Calculated properties

Within mBEEF, Al₃NiRu₂ in P3̄m1 (at 7.5 GPa) is found to have an electronic density of states near the Fermi level (within about 0.2 eV) of 0.209 states/eV per atom.
Within PBEsol, AuCTi₂ in R3̄m is found to have an electronic density of states near the Fermi level (within about 0.2 eV) of 0.841 states/eV per atom, a mean carrier speed at the Fermi energy of 2.453 10⁵ m/s, a G_VRH of 65.71 GPa, an aggregate Young's modulus Y (VRH) of 175.3 GPa, a stiffness matrix element C11 of 280.8 GPa and a stiffness matrix element C12 of 119.8 GPa.
Within HSE06, CuNiSrZn in R3m is found to have an electronic density of states near the Fermi level (within about 0.2 eV) of 0.403 states/eV per atom and a mean carrier speed at the Fermi energy of 6.616 10⁵ m/s.
Within HSE06, Ag₂Al₂Ga in P3̄m1 is found to have an electronic density of states near the Fermi level (within about 0.2 eV) of 0.318 states/eV per atom.
GaHfRh₄Zn₂ in P4/mmm was studied in HSE06, where its electronic density of states near the Fermi level (within about 0.2 eV) equals 0.143 states/eV per atom, its G_VRH equals 92.97 GPa, its aggregate Young's modulus Y (VRH) equals 241.6 GPa, its stiffness matrix element C11 equals 325.2 GPa, its stiffness matrix element C12 equals 117.8 GPa and its stiffness matrix element C13 equals 152.3 GPa.
Within LDA, Ir2PdGa in P4/mmm (on the lattice of Ir2NiGa) is found to have an electronic density of states near the Fermi level (within about 0.2 eV) of 0.646 states/eV per atom and a mean carrier speed at the Fermi energy of 4.154 10⁵ m/s.
SrAuCuSi2 in I-4m2 (-1.6% uniaxial strain along [001]) was studied in LDA, where its electronic density of states near the Fermi level (within about 0.2 eV) equals 0.320 states/eV per atom.
Within MGGAC, LaRh3B in Pm-3m is found to have an electronic density of states near the Fermi level (within about 0.2 eV) of 0.708 states/eV per atom.